{"compound": "bcc Mo symmetric tilt Σ9 (114)/[1-10] GB with La solute", "system": "most stable site, one solute atom per 0.84 nm²", "method": "r2SCAN", "solute-to-nearest-Mo distance for the La solute [Å]": 2.73, "net atomic charge of the La solute (Bader) [e]": 0.98, "local magnetic moment of the La solute from Hirshfeld analysis [μB]": 0.00, "Voronoi volume V_V of solute La [Å3]": 21.0}